Calculated properties

Ag migration in bulk fcc Rh was studied in DFT-PBEsol (remark: the same calculation in r2SCAN missed its lab check), where its energy of the substitutional Ag above the most stable state of Ag there equals 0.00 eV and its energy of the pair of substitutional Ag and a vacancy on Rh sites above the most stable state of Ag there equals 1.84 eV.